Computed values

1. CaAu2AgZn2 (#164), under biaxial strain of -1% in the (0001) plane: r2SCAN out-of-plane strain ε_⊥ for the (0001) orientation 1.336 %
2. Ga4AlPAs4 (#160), under biaxial strain of -0.75% in the (0001) plane: HSE06 out-of-plane strain ε_⊥ for the (0001) orientation 0.337 %
3. Ni2SnSb (#187), under biaxial strain of +2.4% in the (0001) plane: r2SCAN out-of-plane strain ε_⊥ for the (0001) orientation -1.888 %
4. Zr3S3Se2Te (P3m1), -0.8% biaxial strain in the (0001) plane: r2SCAN+D3(BJ) out-of-plane strain ε_⊥ for the (0001) orientation 0.412 %